First-principles data

Q: What does rev-vdW-DF2 give for the decomposition of MoCl5* to MoCl4* + Cl* over silicon-terminated tetragonal MoSi2(112) with preadsorbed molybdenum (19.4 atoms/nm²) (surface cell area 1.24 nm²) (remark: this method missed its lab check on clean surfaces' barriers; the surface itself rearranges; the layer rearranges into a lower form than its reference; an adsorbed state may be short-lived; it may split as it lands; the saddle has no imaginary mode on a rigid slab; further bonds break past the saddle)?
A: The activation barrier relative to the adsorbed reactant is 0.19 eV.

Q: What does r2SCAN+rVV10//rev-vdW-DF2 give for the reaction CH3C(O)O* → CH2C(O)O* + H* on Rh(211) (remark: the same calculation in rev-vdW-DF2 missed its lab check; the slab's lower magnetic state isn't used)?
A: The activation barrier relative to the adsorbed reactant is 1.03 eV.

Task: estimate the optB88-vdW//rev-vdW-DF2 result for the loss of one H atom from adsorbed CHC to the Ru(0001) surface, leaving C2* and H*, at a CN precoverage of 3.9 per nm² (surface cell area 1.02 nm²) (remark: the same calculation in rev-vdW-DF2 missed its lab check on clean surfaces' barriers).
Answer: activation barrier relative to the adsorbed reactant 1.41 eV, reverse reaction barrier with respect to separately adsorbed products 0.62 eV and change in transition-state energy from the clean surface, with both energies relative to the gas 0.58 eV

Q: What does optB88-vdW//rev-vdW-DF2 give for the reaction CH3C(C)OH* → CH2C(C)OH* + H* on Ir(211) (remark: the same calculation in rev-vdW-DF2 missed its lab check)?
A: The activation barrier relative to the adsorbed reactant is 0.80 eV.

Q: What does r2SCAN+rVV10//rev-vdW-DF2 give for the reaction cyclo[C(CHCH2)CHCHCHCH]* → cyclo[C(CCH2)CHCHCHCH]* + H* on Al/Ir-terminated IrAl(110) (remark: the same calculation in rev-vdW-DF2 missed its lab check)?
A: The activation barrier relative to the adsorbed reactant is 1.03 eV.

Task: estimate the rev-vdW-DF2 result for the reaction SiHF* → SiH* + F* on Si-terminated NbSi2(10-12) (remark: this method missed its lab check; the surface itself rearranges).
Answer: activation barrier relative to the adsorbed reactant 0.69 eV

Q: What does r2SCAN+rVV10//rev-vdW-DF2 give for the elementary step NH2* + * → NH* + H* on Cu(111) (remark: the same calculation in rev-vdW-DF2 missed its lab check)?
A: The activation barrier relative to the adsorbed reactant is 1.42 eV.

Q: What does r2SCAN+rVV10//rev-vdW-DF2 give for the reaction CH3CHNHCH3* → CH3CNHCH3* + H* on Ni-terminated δ-Ni2Si(100) (axes b < a < c) (remark: the same calculation in rev-vdW-DF2 missed its lab check)?
A: The activation barrier relative to the adsorbed reactant is 0.81 eV.

Q: What does r2SCAN+rVV10//rev-vdW-DF2 give for the reaction Ru(tmm)(CO)3* → Ru(CO)3* + tmm* on Ru/Si-terminated CsCl-type RuSi(110) (tmm: trimethylenemethane) (remark: the same calculation in rev-vdW-DF2 missed its lab check; the saddle is mainly another motion than the bond's breaking)?
A: The activation barrier relative to the adsorbed reactant is 1.47 eV and the energy of the activated complex relative to the reactant in the gas phase is 0.84 eV.

Q: What does optB88-vdW//rev-vdW-DF2 give for the reaction MoI* → Mo* + I* on Mo(110) (remark: the same calculation in rev-vdW-DF2 missed its lab check)?
A: The activation barrier relative to the adsorbed reactant is 0.13 eV.

Task: estimate the optB88-vdW//rev-vdW-DF2 result for the reaction CH3CH2C* → CH3CHC* + H* on Ni/Si-terminated NiSi(010) (axes b < a < c) (remark: the same calculation in rev-vdW-DF2 missed its lab check).
Answer: activation barrier relative to the adsorbed reactant 0.65 eV

Q: What does optB88-vdW//rev-vdW-DF2 give for C2H6* dissociation to 2 CH3* on the Co/Si termination of CoSi2(110) (remark: the same calculation in rev-vdW-DF2 missed its lab check)?
A: The activation barrier relative to the adsorbed reactant is 2.50 eV and the energy of the activated complex relative to the reactant in the gas phase is 2.18 eV.

Q: What does rev-vdW-DF2 give for AlHCl(ads) → AlH(ads) + Cl(ads) on NiAl(110) with mixed Al/Ni termination (remark: this method missed its lab check; the saddle has no imaginary mode on a rigid slab)?
A: The activation barrier relative to the adsorbed reactant is 0.62 eV.

Q: What does optB88-vdW//rev-vdW-DF2 give for the reaction SiBrI3* → SiI3* + Br* on Si-terminated tetragonal WSi2(112) (remark: the same calculation in rev-vdW-DF2 missed its lab check; an adsorbate has partly split; the barrier may be far too high, as the path may not begin at the reactant's lowest pose; the saddle is mainly another motion than the bond's breaking; further bonds break past the saddle)?
A: The activation barrier relative to the adsorbed reactant is 0.89 eV.

Task: estimate the RPBE//rev-vdW-DF2 result for bond cleavage in SiCl3CH3* to yield CH3* and SiCl3* on the Si-terminated TiSi(210) slab (bulk cell with b < c < a) (remark: a lower path, on which other bonds change too, may exist; the reactant is unbound in this method, so this means little).
Answer: activation barrier relative to the adsorbed reactant 2.40 eV

Q: What does optB88-vdW//rev-vdW-DF2 give for the elementary step CH3CCHC(CH3)O* → CH3C(CH)O* + CH3C* on CoAl(110) with mixed Al/Co termination (remark: the same calculation in rev-vdW-DF2 missed its lab check)?
A: The activation barrier relative to the adsorbed reactant is 0.46 eV.